At the CCSD(T)//ωB97X-D3(BJ) level, the gas-phase dissociation GaMe2(SiMe3) → GaMe2 + SiMe3 (remark: not checked against measurements) shows a bond cleavage energy at 0 K of 3.00 eV.
According to r2SCAN+rVV10, an adatom of Li on free-standing monolayer 1T-HfS2 (remark: a shallow level, mostly set by the cell's size; depends on the cell's size; such values missed their lab check) has a (+1/0) defect level above the top of the valence band of 1.40 eV, a (+1/0) defect level below the bottom of the conduction band of 0.23 eV and a (+1/0) transition level referenced to vacuum of -5.31 eV.
According to DFT-r2SCAN, a Ga atom (bonded to 4 O; 3.47 Å from the defect) at an O vacancy (charge 0; the missing O was bonded to 1 In and 2 Ga; nearest metals In at 1.3 Å, Ga at 1.6 Å, In at 3.5 Å, Ga at 3.5 Å and Ga at 3.5 Å) in amorphous oxide of In and Ga in the atomic ratio 1:1 (remark: such values missed their lab check; a learned potential made the glass; includes a lasting rearrangement of the glass; the sign means little, as η is near 1) has a ⁷¹Ga quadrupole coupling C_Q (eQV_zz/h) of -9.8 MHz and an electric-field-gradient (EFG) asymmetry η of 0.99.
According to DFT-r2SCAN, an O atom (bonded to 1 In and 2 Ga at 1.85 to 2.11 Å) (the higher in coupling of 2 such) in amorphous multicomponent oxide with In, Ga and Zn cations in a mole ratio of 1:4:1 (defect-free, melt-quenched sample 7) (remark: such values missed their lab check; a learned potential made the glass) has a ¹⁷O quadrupolar coupling constant C_Q of 5.58 MHz and an electric-field-gradient (EFG) asymmetry η of 0.56.
According to DD-r2SCAN, a defect pair of O-site Cl and Al-site Si in alpha-aluminum(III) oxide (ground-state configuration in each charge state) (remark: the supercell may bias an open shell's anisotropy; not checked against measurements) has a change in formation energy per unit tensile biaxial strain in the (001) plane for charge state -1 with the Fermi level at the valence band maximum of -771 meV/%, a rate of change of the formation energy with uniaxial-stress tensile strain along [100], q = -1, Fermi energy at the valence band edge, lowest value over orientations of -335 meV/% and a maximum strain derivative of the defect formation energy over orientations, uniaxial tension along [100], charge state -1, Fermi level at the VBM of -214 meV/%.
At the RPBE level, Mn-on-Mo substitution at the tetragonal-MoSi2(110)/Ti(0001) coincidence interface (interfacial solute density of one atom per 0.71 nm², 4:9 surface cells in coincidence at 0.1°, titanium layer strained by 2.8% and 2.5%) (remark: not checked against measurements; an idealized interface, with no sites tried inside the Ti) shows a lowest segregation energy, referenced to a substitutional site in bulk MoSi2 (negative values favour segregation) of -0.81 eV.
According to optB88-vdW//rev-vdW-DF2, *CH3CH(CH3)OH → *CH3CH(CH3)O + *H on PF3*-precovered Ir(111), 2.9 PF3* nm⁻² (surface cell area 1.03 nm²) (remark: the same calculation in rev-vdW-DF2 missed its lab check on clean surfaces' barriers) has an energy barrier for the surface reaction from the adsorbed initial state of 0.78 eV and a change in apparent activation energy relative to the clean surface, both measured from the gas phase of -0.14 eV.
At the ωB97M-V/C-PCM//B3LYP-D4 level, the attack of HF2⁻, accompanied by NH4⁺, that cleaves the Ge–Si bond of Ge(OH)3-SiH3 (a molecular model of SiGe) in water (3 explicit H2O added, c(etchant) = 1 mol/L, etchant parts already associated, a second alternative to the lowest path, associative) (remark: this method missed its lab check; a structure keeps a stray imaginary mode; ωB97M-V's barriers for Ge and SiGe are far above those from measured etch rates) shows a ΔG‡(25 °C, largest rise from reactants or any earlier minimum) of 170.4 kJ/mol.
At the RPBE//rev-vdW-DF2 level, the reaction HCOOH* → COOH* + H* on Ru(10-15) precovered with 0.6 cymene per nm² (1.69 nm² cell, cymene: p-cymene) (remark: the search may have missed a lower arrangement of the layer; any barrier to entering the layer is left out) shows a saddle-point energy with respect to the gaseous reactant of -0.14 eV.
At the DFT-r2SCAN level, a Si dangling bond backed by two C and one N near the nitrided SiO2/4H-SiC(11-20) interface (0.6 Å into the 4H-SiC from interface 1, total charge 0, reaction: Si• + H2O → Si-OH + H) (remark: one path at one site in one model; the bonds that change differ from those named; the reactants have a lower arrangement; not checked against measurements) shows an EIS relative to neutral DB + H2O(g) of -0.13 eV.
According to HISS, interstitial hydrogen in amorphous indium hafnium oxide (In:Hf = 5:1) (EF − E_CBM = 0, Δμ = 0 with respect to ½H2) (remark: a learned potential made the glass; not checked against measurements; some of its traps are shallow in r2SCAN, and may ionise in a larger cell) has a formation energy standard deviation among defect sites, charge -1 of 0.47 eV.
According to r2SCAN+rVV10//rev-vdW-DF2, WBr5/CH3-covered tetragonal WSi2(112) (Si-terminated, 4.8 CH3/nm²) (surface cell area 1.24 nm²) (remark: the same calculation in rev-vdW-DF2 missed its lab check on clean surfaces; the surface itself rearranges; the layer rearranges into a higher form than its reference, and a lower one may exist) has an adsorption energy (negative values indicate binding) of -1.06 eV and an adsorption energy penalty vs. the clean surface (positive = weaker binding) of 2.70 eV.
At the DFT-r2SCAN level, interstitial H in amorphous Sn-Zn oxide (Sn:Zn = 1:2) (mean over O sites bonded to 2 Sn + 1 Zn) (remark: a learned potential made the glass; not checked against measurements) shows an energy relative to the average O site, charge +1 of -0.05 eV.
According to DFT-r2SCAN, Co on Al's site at the threading edge (a-type) dislocation in AlN (space group P63mc) (Burgers vector 1/3⟨11-20⟩, line along [0001], glide plane (1-100), core structure: 4 ring, one defect per 10.0 Å of line) has a nearest-neighbor distance of Co at the dislocation core, charge state -1 of 2.00 Å, a Löwdin charge on Co at the dislocation core in charge state -1 of 1.22 e, a Hirshfeld-projected atomic moment of cobalt at the dislocation core for defect charge -1 of 2.51 Bohr magnetons, a distance from the dislocation core center to the most stable site, q = -1 of 2.3 Å and an excess Voronoi volume of its most stable site in the clean dislocation core, for charge state -1 of 11.4 %.
According to r2SCAN+rVV10, a 6-atom In cluster on bare GaAs(110) (lowest form found, unreacted with the surface) (remark: this method missed its lab check; a larger cell may hold a lower, longer shape; the program warned about an electronic state; the flat form isn't level) has a single-atom removal energy, referenced to an isolated adatom on the surface of 0.68 eV.
At the DFT-r2SCAN level, mode I cleavage on (100) in cadmium(II) telluride (space group F-43m, No. 216) (remark: this method missed its lab check; the clean faces are a reconstruction, which may need heat to form; may depend on the slab's thickness; leaves out plastic flow and lattice trapping) shows a lowest mode-I Griffith critical stress intensity KG among all crack-front directions of 0.167 MPa m^0.5 and a maximum Griffith mode-I fracture toughness over crack-front directions of 0.174 MPa m^0.5.